Crystal; Space group; Case; Theory; Remark; Result
free pair of neutral helium and nitrogen atoms; -; lowest electronic state found, unrestricted calculation; scalar-relativistic r2SCAN; -; "number of spin-up minus spin-down electrons with the atoms 0.05 Å apart 1; number of spin-up minus spin-down electrons with the atoms 0.07 Å apart 1; number of spin-up minus spin-down electrons with the atoms 0.1 Å apart 1; number of spin-up minus spin-down electrons with the atoms 0.125 Å apart 1; number of spin-up minus spin-down electrons with the atoms 0.15 Å apart 1; number of spin-up minus spin-down electrons with the atoms 0.2 Å apart 1"
a 3-layer stack of WS2 in AbA BcB CaC stacking; -; sites lettered from the bottom, anions in capitals, doped by two symmetric gates, carriers at 300 K, atoms held fixed; r2SCAN+rVV10; not checked against measurements; "carrier density in layer 1 from the bottom normalized to the total of 0.3×10¹³ holes/cm² 0.16; carrier density in layer 2 from the bottom normalized to the total of 0.3×10¹³ holes/cm² 0.56; carrier density in layer 3 from the bottom normalized to the total of 0.3×10¹³ holes/cm² 0.28; fraction of carriers in layer 1 from the bottom at an electron density of 0.3×10¹³ cm⁻² 0.55; fraction of carriers in layer 2 from the bottom at an electron density of 0.3×10¹³ cm⁻² 0.33; fraction of carriers in layer 3 from the bottom at an electron density of 0.3×10¹³ cm⁻² 0.12"
CaF2; Fm-3m; interstitial Ru (Ru_i); DFT-r2SCAN; "the spin is unsure; a lower state may be missing"; "number of unpaired electrons (q = +4) 0.0; number of unpaired electrons (q = +3) 1; number of unpaired electrons (q = +2) 2; number of unpaired electrons (q = +1) 3; number of unpaired electrons (q = 0) 2; number of unpaired electrons (q = -2) 0.0"
TaF3 on Al-terminated Al3Ta(110); -; -; rev-vdW-DF2; -; "d_min(Ta_ads-Ta_surf) 2.57 angstrom; d(Ta_ads–Al_surf), shortest 2.72 angstrom; d(F_ads–Al_surf), shortest 1.86 angstrom; r_max(Ta–F), adsorbate-internal bonds 2.21 angstrom"
CH2CHC* dissociation to CHCHC* + H* on Ni-terminated δ-Ni2Si(100) (cell axes ordered b < a < c); -; -; r2SCAN+rVV10//rev-vdW-DF2; not checked against measurements; reaction energy E_rxn, non-interacting separate adsorbates 0.02 eV
a-In–Ga–Zn–O with cation ratio In:Ga:Zn = 1:1:4; -; "O atom (bonded to 4 Zn; 3.23 Å from the defect) at interstitial H (charge -1; as H on metal; nearest metals Zn at 1.7 Å, In at 2.0 Å, Zn at 2.4 Å, Zn at 3.1 Å and Ga at 3.3 Å)"; LAK on r2SCAN geometries; "such values missed their lab check; a learned potential made the glass; usually not the lowest form at this charge"; ¹⁷O quadrupolar coupling constant C_Q 1.84 MHz
layer of SiO2 on top of Si3N4; -; "N atom (bonded to 1 H at 1.01 Å and 2 Si at 1.67 to 1.68 Å; 6.7 Å into the amorphous Si3N4 from the interface) in a stack"; HSE06 ΔSCF; "atoms' shifts narrowly missed their lab check; one small model of the interface"; nitrogen 1s binding energy minus its average over the interior of the amorphous Si3N4 layer -0.02 eV
one C atom filling a monovacancy 1.5 Å beneath the W(100) surface; -; C does not stay on-site when relaxed; BEEF-vdW on rescaled rev-vdW-DF2 geometries; "the same calculation in rev-vdW-DF2 missed its lab check on pure metals; metastable, as a structure with a displaced host atom lies over 1 eV lower"; "formation energy of substitutional C at the W site with respect to CH4(g) − 2 H2(g) and W(s) 1.85 eV; segregation energy E_seg with respect to the same type of site at a depth of 4.6 Å (negative if this site is favoured) -2.49 eV"
amorphous InGaZnO4; -; "O atom (bonded to 2 In and 1 Ga; 2.71 Å from the defect) at an O vacancy holding one H (charge +1; as H on metal; the missing O was bonded to 3 In and 1 Zn; nearest metals In at 2.1 Å, In at 2.3 Å, In at 2.4 Å, Zn at 2.4 Å and Zn at 3.0 Å)"; LAK on r2SCAN geometries; "such values missed their lab check; a learned potential made the glass"; ¹⁷O quadrupolar coupling constant C_Q 2.72 MHz
wurtzite Al0.75Sc0.25N with P on 4.17% of the anion sites; -; stress-free, one quasi-random Al36Sc12P2N46 cell, single domain; DFT (LDA); the same calculation in r2SCAN+rVV10 missed its lab check; "33 component of the piezoelectric strain tensor d 14.6 pm/V; 31 component of the piezoelectric strain tensor d -5.5 pm/V; 15 component of the piezoelectric strain tensor d -2.9 pm/V; d33,f with in-plane substrate clamping, along c 9.07 pm/V"
MeNH2 adsorbed on fluorinated α-Al2O3(0001), with 15.3 bridging F per nm²; -; coverage 0.73 × 10¹⁴ cm⁻², molecular state; r2SCAN+rVV10; -; "slab deformation energy 0.09 eV; E(adsorbate in adsorbed geometry) − E(relaxed free adsorbate) 0.00 eV; ΔE_int of the deformed adsorbate and slab -0.37 eV; ΔE_c,nl on adsorption (nonlocal dispersion term) -0.15 eV"
carbon dangling bond back-bonded to three silicon atoms near the interface of SiO2 with the (11-20) face of 4H-SiC; -; interface 2, depth 0.9 Å on the 4H-SiC side; DFT-r2SCAN; "one site in one model; shallow levels aren't counted"; "trap charge state in equilibrium with E_F at E_v of 4H-SiC 0.00 e; stable charge q for a Fermi energy at the 4H-SiC conduction-band edge -1 e"
substitutional La on the Zr site in the TiN(001)/m-ZrO2(010)/TiN(001) metal–insulator–metal stack; -; d = 2.7 Å from the electrode's outermost plane, interface 1, 1 N + 6 O coordination, 9.2×10¹³ cm^-2; DFT-HSE06; "one site in one model; only its sign was checked against measurements"; change in electron barrier height, ΔΦ_B,n (positive = higher EWF) 0.01 eV
free pair of neutral nitrogen and osmium atoms; -; lowest electronic state identified; scalar-relativistic r2SCAN; -; "excitation energy from the lowest to the next electron configuration found at 0.2 Å 0.39 eV; excitation energy from the lowest to the next electron configuration found at 0.25 Å 0.37 eV; excitation energy from the lowest to the next electron configuration found at 0.3 Å 0.78 eV; excitation energy from the lowest to the next electron configuration found at 0.45 Å 1 eV; excitation energy from the lowest to the next electron configuration found at 0.5 Å 0.79 eV; excitation energy from the lowest to the next electron configuration found at 0.6 Å 0.81 eV"
bare, unpassivated NiSi(010) (space group No. 62, Pnma setting, b shortest); -; As atom (bonded to 3 H, and to Ni of the surface) of intact adsorbed AsH3, adsorbate coverage of 0.89 per nm²; PBEsol ΔSCF on r2SCAN+rVV10 geometries; "its lab check passed, but had no case like this; the thin slab distorts; the surface is metastable, as it has a lower form; its calibration, in a metal, may not carry over; at best metastable, as a reacted form is lower"; As 3d5/2 binding energy (referenced to the Fermi level, calibrated to one measured line) 42.56 eV
[Co(C2H7NO)(H2O)4]2+ (solvent: water); -; "octahedral, quartet, ligand bound by 1 alcohol OH and 1 amine N, protonated at coordinated alcohol O; ligand, in any protonation state: ethanolamine"; ωB97M-V/SMD//B3LYP-D4 with no outer waters; -; "Co–N(amine) Wiberg bond index 0.23; Wiberg bond order from Co to the ligand's alcohol OH 0.14; lowest Co–H2O bond order (Wiberg) 0.15; maximum Co–OH₂ Wiberg bond index 0.16"